Relaxed structures from a DFT study of these cases:
- an As vacancy with added H near the interface of Al2O3 on cation-terminated In0.5Ga0.5As(001)
- an As vacancy near the interface of Al2O3 on cation-terminated In0.5Ga0.5As(001)

They can include metastable forms and reference structures, such as a clean host or a free molecule. Learned potentials proposed many of the starting structures, and made any amorphous part.

A periodic cell (Al58As47Ga28H3In28O98), relaxed in HSE06:
262
Lattice="11.849 0 0 0 11.7451 0 0.4268 0.5867 31.418" pbc="T T T"
In 6.488 5.663 0.023
In 0.485 0.133 0.066
Ga 9.072 3.163 0.082
O 7.857 10.604 0.127
Ga 2.65 3.337 0.244
In 11.414 6.626 0.272
In 6.138 0.075 0.475
Ga 2.908 9.187 0.828
Ga 8.96 9.29 0.842
As 4.389 4.752 1.536
As 7.649 1.832 1.666
As 10.256 4.727 1.661
As 1.68 1.693 1.838
As 1.541 7.495 1.824
As 7.524 7.483 1.758
As 10.552 10.793 1.876
As 4.426 10.634 2.009
In 0.049 3.245 3.137
In 5.937 3.288 3.096
Ga 9.033 0.387 3.228
Ga 3.106 6.111 3.194
Ga 8.892 6.094 3.253
In 6.003 8.982 3.303
In 0.088 9.141 3.321
Ga 3.018 0.364 3.403
As 1.693 4.666 4.647
As 7.645 10.562 4.636
As 4.479 1.814 4.73
As 10.323 1.854 4.73
As 7.531 4.65 4.712
As 10.313 7.595 4.685
As 4.346 7.607 4.752
As 1.69 10.566 4.807
In 0.111 6.162 6.14
Ga 8.974 9.097 6.147
In 6.058 0.269 6.153
In 11.904 0.332 6.185
Ga 3.052 3.241 6.167
Ga 8.936 3.246 6.207
In 5.989 6.154 6.192
Ga 3.037 9.098 6.251
As 1.683 1.784 7.643
As 10.353 4.705 7.631
As 7.599 7.647 7.633
As 10.325 10.568 7.638
As 7.603 1.749 7.679
As 4.403 4.685 7.665
As 1.656 7.628 7.687
As 4.441 10.579 7.653
Ga 3.057 0.309 9.098
Ga 8.987 0.283 9.136
In 6 3.223 9.146
In 11.93 3.236 9.13
Ga 3.035 6.14 9.124
Ga 8.99 6.178 9.084
In 6.007 9.097 9.13
In 11.91 9.129 9.144
As 10.373 1.744 10.62
As 4.395 1.76 10.616
As 1.671 4.695 10.619
As 7.644 4.706 10.566
As 4.419 7.588 10.576
As 10.353 7.6 10.596
As 1.658 10.642 10.581
As 7.601 10.567 10.594
Ga 2.999 9.08 11.944
Ga 8.964 9.068 12.022
In 6.045 0.33 12.066
Ga 3.016 3.214 12.096
Ga 9.019 3.253 12.053
In 6.05 6.144 12.06
In 11.949 6.158 12.119
In 12.013 0.39 12.178
As 4.368 10.53 13.365
As 10.37 10.521 13.445
As 7.624 1.844 13.53
As 4.448 4.652 13.509
As 7.628 7.61 13.543
As 1.682 7.704 13.526
As 10.403 4.646 13.611
As 1.655 1.942 13.767
Ga 9.065 0.316 14.832
Ga 3.15 6.228 14.863
In 5.95 9.128 14.865
Ga 3.014 11.914 14.862
Ga 9.006 6.113 15.021
In 11.777 9.006 15.044
In 5.987 3.241 15.09
In 11.881 3.428 15.488
H 2.232 5.47 15.924
As 7.644 10.609 16.163
As 4.691 1.27 16.316
As 1.603 10.543 16.345
As 4.544 7.554 16.365
As 10.364 1.537 16.551
As 7.69 4.568 16.558
As 10.414 7.381 16.631
Ga 8.824 9.017 17.535
In 0.653 5.542 17.571
Ga 2.853 8.799 17.559
In 6.421 6.448 17.812
Ga 8.907 2.827 18.035
In 0.381 0.369 18.059
O 1.443 7.582 18.1
In 6.475 11.924 18.086
Ga 3.45 1.886 18.199
O 7.373 8.18 18.432
O 1.632 2.029 18.576
O 7.887 1.5 18.955
O 4.436 3.204 19.035
H 9.676 3.728 19.04
O 3.288 9.803 18.964
O 8.751 10.189 19.094
O 3.479 5.944 19.454
O 4.029 0.77 19.636
O 0.768 4.628 19.605
Al 0.833 8.172 19.616
O 5.911 10.514 19.69
Al 4.649 4.748 19.784
O 6.129 5.77 19.794
O 11.296 9.213 19.788
Al 7.259 9.342 19.784
Al 1.199 2.961 20.022
O 11.668 11.672 19.997
Al 10.163 10.643 20.138
Al 4.096 10.787 20.085
O 11.753 7.008 20.608
Al 4.413 2.231 20.723
Al 8.022 1.456 20.778
O 11.517 2.499 20.777
O 2.189 8.229 20.791
Al 3.14 6.777 20.899
O 6.286 2.147 20.955
O 9.598 0.515 21.109
O 2.619 2.946 21.095
Al 0.473 5.477 21.12
O 7.155 8.238 21.207
Al 6.209 6.694 21.339
O 4.8 4.002 21.419
Al 10.884 8.386 21.429
O 8.578 3.095 21.491
O 9.504 9.611 21.464
Al 11.459 0.839 21.62
O 3.214 10.568 21.722
Al 10.32 3.266 21.895
Al 6.737 3.673 21.931
O 2.128 5.632 21.879
O 4.556 6.935 21.936
O 7.392 11.91 21.965
O 10.967 4.909 22.138
O 4.342 1.1 22.218
Al 2.137 9.212 22.288
O 1.28 0.915 22.379
Al 3.062 4.112 22.429
O 6.953 5.442 22.356
O 9.812 7.407 22.489
Al 8.415 8.588 22.543
O 0.321 9.085 22.485
Al 6.028 1.056 22.657
Al 9.015 11.482 22.815
Al 2.867 12.003 22.847
O 10.886 11.452 23.016
O 11.043 2.331 23.216
O 6.553 2.687 23.379
Al 10.303 6.01 23.424
O 2.843 8.098 23.522
O 1.617 3.768 23.599
O 4.149 4.793 23.679
O 8.545 9.978 23.713
Al 1.086 2.065 23.768
Al 3.802 6.592 23.765
Al 11.853 10.26 23.796
O 7.563 7.708 23.869
O 8.883 1.176 23.951
Al 7.324 5.992 24.028
O 1.844 10.378 23.972
O 8.981 5.188 24.221
O 6.226 0.462 24.413
O 2.815 1.285 24.352
O 11.745 6.367 24.399
Al 7.383 1.778 24.612
Al 1.186 5.128 24.713
O 5.242 6.832 24.737
Al 10.341 1.713 24.893
Al 2.415 8.991 24.99
Al 8.171 8.958 25.133
O 12.114 1.487 25.216
Al 5.043 4.727 25.226
O 6.813 4.824 25.237
O 2.624 5.978 25.223
O 11.05 9.591 25.21
O 6.363 9.573 25.427
O 9.476 7.606 25.557
Al 8.557 4.17 25.712
Al 11.404 7.796 25.667
O 10.261 3.392 25.774
Al 3.709 1.507 25.875
Al 5.398 8.18 25.891
Al 6.105 11.252 25.9
O 4.62 3.087 25.95
O 7.861 2.55 26.06
O 1.26 8.347 26.129
O 3.725 8.806 26.13
O 9.771 0.538 26.286
O 1.041 4.346 26.3
O 4.605 11.87 26.558
O 8.615 9.741 26.701
Al 10.309 10.541 26.681
Al 0.754 1.092 26.827
O 4.531 5.409 26.894
Al 2.623 5.154 26.999
O 11.155 6.613 27.035
O 12.111 11.217 27.042
O 2.407 1.531 27.116
Al 11.433 3.705 27.089
Al 9.39 6.693 27.056
O 6.596 7.501 27.069
O 8.737 5.084 27.247
O 6.972 12.096 27.239
Al 8.486 1.326 27.384
Al 2.609 8.156 27.523
Al 4.852 3.717 27.714
O 11.567 2.108 27.864
O 1.932 6.517 27.947
Al 7.655 8.875 28.036
Al 5.608 6.372 28.106
O 3.102 3.863 28.193
O 10.846 9.492 28.2
O 4.186 7.635 28.325
O 6.267 4.661 28.448
Al 12.128 6.255 28.431
Al 5.428 12.189 28.367
O 4.914 2.16 28.473
O 8.78 2.722 28.526
O 8.879 7.5 28.471
O 6.095 9.735 28.451
O 1.983 9.58 28.636
Al 12.234 10.456 28.594
Al 3.084 2.009 28.749
Al 8.004 4.267 28.714
O 11.769 4.542 28.677
O 9.249 12.114 28.85
O 3.727 11.956 29.144
Al 10.607 1.427 29.234
Al 5.194 8.597 29.401
Al 10.013 8.516 29.452
O 8.47 9.552 29.505
O 6.143 7.128 29.746
O 11.464 7.228 29.672
Al 3.038 10.516 29.731
O 11.786 11.802 29.71
Al 8.07 11.201 29.781
O 6.518 12.077 29.847
O 1.723 2.173 29.913
Al 0.638 3.576 30.017
O 8.297 4.784 30.438
O 10.888 2.718 30.553
O 4.172 9.404 30.552
H 4.123 3.291 30.684
O 1.484 4.679 31.073
O 10.443 8.816 31.184
O 2.147 10.805 31.218

A periodic cell (Al58As47Ga28H3In28O98, charge -2), relaxed in HSE06:
262
Lattice="11.849 0 0 0 11.7451 0 0.4268 0.5867 31.418" pbc="T T T"
In 6.504 5.655 0.037
In 0.512 0.111 0.098
Ga 9.08 3.143 0.079
O 7.853 10.583 0.139
Ga 2.676 3.326 0.259
In 11.42 6.614 0.285
In 6.139 0.066 0.477
Ga 2.925 9.175 0.845
Ga 8.964 9.275 0.852
As 4.393 4.757 1.529
As 7.645 1.829 1.656
As 10.249 4.717 1.655
As 1.684 1.694 1.846
As 1.541 7.493 1.825
As 7.52 7.479 1.76
As 10.55 10.787 1.874
As 4.425 10.64 2.014
In 11.889 3.241 3.138
In 5.932 3.287 3.095
Ga 9.026 0.387 3.224
Ga 3.101 6.11 3.195
Ga 8.885 6.091 3.253
In 5.999 8.984 3.307
In 0.083 9.137 3.327
Ga 3.011 0.364 3.413
As 1.676 4.673 4.625
As 7.631 10.573 4.619
As 4.465 1.825 4.721
As 10.306 1.859 4.716
As 7.515 4.658 4.699
As 4.331 7.615 4.736
As 10.298 7.597 4.672
As 1.675 10.574 4.799
In 6.038 0.275 6.149
In 0.091 6.161 6.134
Ga 8.954 9.107 6.136
In 11.884 0.34 6.186
Ga 3.028 3.256 6.156
Ga 8.917 3.254 6.199
In 5.969 6.163 6.19
Ga 3.02 9.108 6.246
As 1.654 1.811 7.616
As 7.573 1.768 7.649
As 4.363 4.708 7.638
As 10.325 4.716 7.611
As 7.571 7.67 7.607
As 4.414 10.594 7.634
As 10.295 10.578 7.611
As 1.627 7.641 7.654
Ga 3.022 0.337 9.082
Ga 8.951 0.301 9.115
In 5.959 3.243 9.12
In 11.898 3.251 9.132
Ga 2.999 6.168 9.116
Ga 8.959 6.2 9.07
In 5.979 9.114 9.128
In 11.875 9.128 9.125
As 7.575 4.749 10.512
As 1.605 10.668 10.521
As 4.369 1.779 10.577
As 10.317 1.761 10.581
As 1.634 4.728 10.588
As 4.374 7.624 10.552
As 10.317 7.616 10.573
As 7.575 10.59 10.565
Ga 2.952 9.141 11.916
Ga 8.932 3.284 11.996
Ga 8.931 9.09 12.021
In 6.011 0.347 12.055
In 11.929 0.365 12.146
Ga 2.985 3.241 12.065
In 5.998 6.181 12.057
In 11.904 6.168 12.128
As 4.329 10.575 13.346
As 7.591 1.859 13.493
As 4.397 4.697 13.48
As 10.272 4.674 13.525
As 7.565 7.669 13.518
As 1.621 7.78 13.465
As 10.296 10.536 13.471
As 1.573 1.937 13.626
Ga 2.995 0.29 14.809
Ga 3.056 6.313 14.831
Ga 8.961 0.31 14.889
In 5.946 9.237 14.887
In 5.921 3.219 15.047
Ga 8.981 6.192 15.013
In 11.731 9.013 15.085
In 11.776 3.427 15.332
As 1.634 10.582 16.249
As 4.533 7.619 16.306
As 7.455 10.779 16.307
As 4.51 1.435 16.359
As 10.362 1.516 16.512
As 7.662 4.548 16.502
In 1.923 4.895 16.619
As 10.385 7.397 16.651
Ga 8.755 9.046 17.403
Ga 2.869 8.884 17.556
Ga 3.137 2.892 17.746
In 6.383 6.435 17.736
In 0.478 0.369 18
Ga 8.88 2.779 17.985
O 1.521 7.724 18.034
In 6.123 0.347 18.289
O 7.383 8.121 18.371
O 1.689 1.943 18.698
O 7.858 1.492 18.967
O 4.492 3.199 19.038
H 9.677 3.68 19
O 3.306 9.858 18.984
O 8.809 10.086 19.075
H 11.857 4.517 19.223
O 3.51 5.899 19.499
Al 0.886 8.088 19.562
O 4.433 0.65 19.655
Al 7.321 9.248 19.735
O 0.772 4.47 19.809
Al 4.719 4.738 19.801
O 6.178 5.765 19.782
O 11.352 9.128 19.824
O 5.959 10.33 19.78
O 11.687 11.607 19.944
Al 10.206 10.538 20.081
Al 4.205 10.711 20.13
Al 1.255 2.743 20.169
Al 4.477 2.164 20.615
O 11.839 6.934 20.646
Al 8.069 1.434 20.769
O 2.229 8.197 20.808
O 11.521 2.405 20.865
Al 3.203 6.77 20.914
O 6.343 2.151 20.982
O 9.63 0.458 21.107
O 2.695 2.891 21.138
O 7.265 8.16 21.196
Al 0.554 5.464 21.287
Al 6.275 6.664 21.324
O 4.854 3.989 21.431
Al 10.956 8.338 21.435
O 8.631 3.062 21.531
O 9.578 9.583 21.487
Al 11.478 0.707 21.561
O 3.255 10.551 21.767
Al 6.776 3.655 21.944
O 2.222 5.602 21.936
Al 10.353 3.214 21.973
O 4.624 6.922 21.955
O 7.431 11.916 21.989
O 4.366 1.128 22.233
O 11.011 4.867 22.209
Al 2.177 9.186 22.292
O 1.296 0.893 22.367
Al 3.175 4.054 22.44
O 7.002 5.418 22.372
O 9.875 7.372 22.514
Al 8.476 8.553 22.533
O 0.367 9.043 22.521
Al 6.054 1.067 22.64
Al 9.053 11.446 22.796
Al 2.911 12.013 22.834
O 10.934 11.429 23.025
O 11.075 2.379 23.34
O 6.596 2.682 23.404
Al 10.33 5.983 23.467
O 2.887 8.073 23.538
O 1.674 3.732 23.605
O 4.213 4.769 23.703
Al 3.856 6.567 23.746
O 8.584 9.949 23.713
Al 1.081 2.039 23.776
Al 11.89 10.23 23.812
O 7.609 7.683 23.881
O 8.938 1.124 23.976
Al 7.352 5.969 24.041
O 1.863 10.348 24.017
O 9.009 5.161 24.261
O 2.83 1.258 24.363
O 11.79 6.332 24.425
O 6.25 12.195 24.418
Al 7.433 1.742 24.598
Al 1.234 5.085 24.72
O 5.277 6.815 24.75
Al 10.371 1.694 24.937
Al 2.445 8.962 25.001
Al 8.207 8.938 25.125
O 12.147 1.445 25.25
O 2.663 5.938 25.24
O 11.081 9.568 25.232
Al 5.074 4.713 25.252
O 6.841 4.815 25.271
O 6.393 9.56 25.434
O 9.516 7.581 25.567
Al 8.574 4.144 25.743
Al 11.44 7.769 25.681
O 10.276 3.367 25.842
Al 3.732 1.489 25.876
Al 5.428 8.167 25.89
Al 6.135 11.243 25.897
O 4.636 3.074 25.975
O 7.886 2.517 26.056
O 1.293 8.315 26.149
O 3.754 8.779 26.151
O 9.802 0.517 26.331
O 1.073 4.313 26.315
O 4.636 11.858 26.568
O 8.641 9.714 26.703
Al 10.337 10.515 26.69
Al 0.793 1.058 26.85
O 4.552 5.395 26.916
Al 2.649 5.131 27.007
O 2.442 1.51 27.132
Al 11.472 3.673 27.115
O 11.181 6.589 27.055
Al 9.416 6.674 27.067
O 6.606 7.491 27.086
O 12.146 11.187 27.068
O 8.74 5.078 27.269
O 7.001 12.067 27.255
Al 8.502 1.318 27.405
Al 2.636 8.127 27.536
Al 4.869 3.7 27.735
O 11.606 2.076 27.896
O 1.956 6.489 27.964
Al 7.67 8.863 28.036
Al 5.619 6.364 28.124
O 3.122 3.843 28.214
O 10.866 9.47 28.213
Al 12.153 6.231 28.449
O 4.199 7.613 28.36
Al 5.45 12.168 28.368
O 4.939 2.142 28.491
O 8.731 2.715 28.538
O 6.267 4.656 28.481
O 8.897 7.488 28.477
O 6.108 9.722 28.459
Al 0.415 10.416 28.611
Al 8.001 4.267 28.73
O 11.794 4.519 28.696
O 2.011 9.547 28.656
Al 3.11 1.988 28.765
O 9.274 12.118 28.89
O 3.749 11.933 29.151
Al 10.67 1.37 29.264
Al 5.217 8.585 29.417
Al 10.025 8.501 29.46
O 8.488 9.546 29.502
O 11.483 7.213 29.682
Al 3.063 10.496 29.745
O 11.823 11.756 29.735
O 6.173 7.124 29.757
Al 8.085 11.192 29.793
O 1.743 2.143 29.923
O 6.529 12.058 29.853
Al 0.663 3.548 30.032
O 8.312 4.786 30.447
O 10.91 2.688 30.56
O 4.199 9.392 30.571
H 4.137 3.252 30.702
O 1.508 4.659 31.077
O 10.447 8.8 31.19
O 2.168 10.788 31.226

A periodic cell (Al58As47Ga28H3In28O98, charge -2), relaxed in HSE06:
262
Lattice="11.849 0 0 0 11.7451 0 0.4268 0.5867 31.418" pbc="T T T"
In 6.509 5.635 0.038
In 0.496 0.115 0.078
Ga 9.089 3.138 0.087
O 7.843 10.574 0.133
Ga 2.667 3.32 0.255
In 11.427 6.601 0.281
In 6.136 0.063 0.471
Ga 2.917 9.179 0.844
Ga 8.959 9.268 0.839
As 4.386 4.752 1.532
As 7.64 1.824 1.658
As 10.248 4.716 1.661
As 1.671 1.687 1.84
As 1.538 7.492 1.827
As 7.515 7.472 1.756
As 10.539 10.785 1.868
As 4.421 10.641 2.013
In 11.882 3.234 3.137
In 5.923 3.28 3.092
Ga 9.017 0.379 3.221
Ga 3.095 6.108 3.193
Ga 8.878 6.088 3.251
In 5.991 8.977 3.298
In 0.07 9.136 3.318
Ga 3 0.362 3.406
As 1.665 4.67 4.625
As 7.619 10.568 4.619
As 4.452 1.821 4.72
As 10.295 1.855 4.716
As 7.504 4.654 4.696
As 4.322 7.615 4.736
As 10.287 7.596 4.67
As 1.662 10.571 4.794
In 6.023 0.269 6.144
In 11.926 6.157 6.129
Ga 8.941 9.103 6.133
In 11.873 0.336 6.18
Ga 3.015 3.253 6.153
Ga 8.904 3.251 6.194
In 5.957 6.158 6.184
Ga 3.006 9.107 6.241
As 1.639 1.808 7.616
As 7.557 1.766 7.645
As 4.35 4.705 7.636
As 10.303 4.72 7.61
As 1.615 7.635 7.649
As 7.554 7.667 7.605
As 4.396 10.595 7.633
As 10.282 10.575 7.608
Ga 3.007 0.338 9.084
Ga 8.935 0.298 9.105
In 5.943 3.239 9.117
In 11.882 3.256 9.118
Ga 2.986 6.165 9.111
Ga 8.931 6.196 9.074
In 5.957 9.108 9.119
In 11.858 9.119 9.115
As 7.541 4.75 10.525
As 1.593 10.65 10.513
As 4.351 1.785 10.583
As 10.295 1.77 10.563
As 1.616 4.729 10.582
As 4.363 7.614 10.555
As 10.296 7.614 10.571
As 7.549 10.59 10.553
Ga 2.94 9.127 11.915
Ga 8.908 3.28 11.989
Ga 8.895 9.085 12.003
In 5.995 0.349 12.05
In 11.919 0.373 12.102
Ga 2.969 3.256 12.068
In 5.956 6.166 12.089
In 11.885 6.165 12.119
As 4.322 10.561 13.338
As 10.232 10.592 13.415
As 7.562 1.87 13.494
As 4.325 4.723 13.534
As 10.263 4.659 13.515
As 7.556 7.656 13.527
As 1.596 7.774 13.468
As 1.559 1.922 13.599
Ga 3.001 0.301 14.783
Ga 8.925 0.328 14.903
Ga 2.936 6.299 14.947
In 5.932 9.223 14.887
In 5.892 3.233 15.044
Ga 8.966 6.157 15.006
In 11.666 9.069 14.961
In 11.747 3.371 15.301
As 1.551 10.639 16.196
As 4.536 1.395 16.344
As 4.5 7.635 16.34
As 7.441 10.763 16.313
As 10.337 1.506 16.529
As 7.636 4.562 16.497
As 10.386 7.451 16.589
In 1.865 4.716 16.687
Ga 8.762 9.067 17.427
H 0.767 7.656 17.465
Ga 2.941 9.103 17.46
Ga 3.172 2.801 17.772
In 6.371 6.44 17.767
In 0.476 0.405 18.046
Ga 8.87 2.778 18.009
O 1.496 7.846 18.082
In 6.133 12.079 18.308
O 7.401 8.115 18.37
O 1.748 1.897 18.733
O 7.857 1.46 18.965
O 4.511 3.201 19.038
H 9.59 3.698 19.032
O 3.139 9.946 19.004
O 8.791 10.089 19.098
O 3.586 5.974 19.488
O 4.46 0.648 19.655
Al 0.933 8.186 19.709
Al 7.301 9.233 19.744
O 5.888 10.255 19.742
O 0.898 4.502 19.756
Al 4.731 4.744 19.802
O 6.214 5.751 19.789
O 11.338 9.138 19.831
O 11.697 11.588 19.953
Al 1.269 2.874 20.119
Al 10.193 10.557 20.109
Al 4.166 10.719 20.136
Al 4.478 2.17 20.634
O 11.908 6.992 20.705
Al 8.086 1.429 20.771
O 11.559 2.387 20.844
O 2.318 8.228 20.831
O 6.36 2.144 20.982
Al 3.236 6.754 20.951
O 9.642 0.447 21.098
Al 0.587 5.42 21.142
O 2.729 2.844 21.158
O 7.272 8.156 21.201
Al 6.296 6.649 21.338
O 4.879 3.997 21.425
O 8.657 3.05 21.52
Al 10.951 8.343 21.465
O 9.578 9.585 21.508
Al 11.511 0.719 21.56
O 3.265 10.562 21.779
Al 10.398 3.221 21.924
Al 6.8 3.647 21.937
O 2.257 5.618 21.963
O 4.659 6.919 21.981
O 7.442 11.893 21.975
O 4.4 1.111 22.234
O 11.046 4.871 22.159
Al 2.206 9.201 22.342
O 1.304 0.861 22.4
Al 3.169 4.05 22.439
O 7.042 5.406 22.367
O 9.874 7.369 22.524
Al 8.474 8.549 22.548
O 0.387 9.07 22.509
Al 6.081 1.058 22.64
Al 9.064 11.435 22.8
Al 2.934 12.037 22.835
O 10.935 11.431 23.029
O 11.084 2.378 23.319
O 6.621 2.676 23.4
Al 10.378 5.955 23.421
O 1.682 3.726 23.611
O 2.906 8.069 23.561
O 4.224 4.749 23.707
Al 3.851 6.543 23.749
O 8.579 9.943 23.727
Al 1.086 2.041 23.768
Al 11.905 10.242 23.819
O 7.602 7.673 23.886
O 8.941 1.118 23.973
Al 7.416 5.949 24.028
O 1.875 10.327 24.039
O 9.057 5.154 24.252
O 2.853 1.265 24.365
O 11.797 6.333 24.426
O 6.267 12.188 24.419
Al 7.443 1.74 24.607
Al 1.24 5.083 24.71
O 5.255 6.793 24.781
Al 10.385 1.687 24.913
Al 2.45 8.946 25.027
Al 8.203 8.929 25.139
O 12.156 1.437 25.241
O 2.669 5.93 25.247
O 11.086 9.561 25.228
Al 5.098 4.738 25.251
O 6.874 4.819 25.262
O 6.388 9.548 25.445
O 9.506 7.584 25.584
Al 8.599 4.136 25.734
Al 11.438 7.758 25.678
O 10.288 3.352 25.83
Al 3.747 1.499 25.875
Al 5.424 8.152 25.901
Al 6.138 11.236 25.896
O 4.661 3.081 25.977
O 7.895 2.515 26.068
O 1.292 8.303 26.166
O 3.756 8.775 26.179
O 9.81 0.508 26.321
O 1.076 4.313 26.312
O 4.644 11.861 26.57
O 8.64 9.713 26.714
Al 10.341 10.507 26.688
Al 0.798 1.055 26.844
O 4.565 5.393 26.932
Al 2.655 5.126 27.003
O 2.447 1.51 27.127
Al 11.478 3.668 27.106
O 11.182 6.582 27.054
Al 9.42 6.665 27.072
O 6.609 7.486 27.102
O 12.151 11.183 27.067
O 8.762 5.06 27.269
O 7.004 12.063 27.254
Al 8.514 1.3 27.394
Al 2.636 8.12 27.555
Al 4.88 3.698 27.732
O 11.613 2.075 27.892
O 1.962 6.478 27.972
Al 7.676 8.849 28.046
Al 5.627 6.354 28.137
O 3.128 3.839 28.212
O 10.869 9.466 28.217
Al 12.157 6.224 28.445
O 4.201 7.606 28.381
Al 5.449 12.17 28.363
O 4.943 2.142 28.496
O 8.796 2.697 28.545
O 6.292 4.641 28.481
O 8.902 7.473 28.486
O 6.123 9.715 28.484
Al 0.41 10.424 28.616
Al 8.028 4.245 28.726
O 11.793 4.513 28.693
O 2.006 9.546 28.667
Al 3.112 1.99 28.759
O 9.265 12.094 28.878
O 3.75 11.932 29.149
Al 10.631 1.396 29.245
Al 5.22 8.579 29.431
Al 10.032 8.491 29.462
O 8.495 9.528 29.515
O 11.488 7.203 29.682
Al 3.063 10.496 29.745
O 11.803 11.771 29.729
O 6.174 7.112 29.771
Al 8.073 11.174 29.783
O 6.528 12.061 29.85
O 1.751 2.147 29.925
Al 0.662 3.546 30.026
O 8.32 4.767 30.448
O 10.911 2.689 30.566
O 4.198 9.393 30.579
H 4.141 3.257 30.707
O 1.5 4.659 31.078
O 10.454 8.788 31.195
O 2.164 10.794 31.225
